| Crystal | Symmetry | Theory | Lowest zone-centre optic mode frequency (negative when imaginary) [cm⁻¹] |
|---|---|---|---|
| SiAl$_2$C | R$\bar{3}$m, No. 166 | DFT (PBEsol) | -51.48 |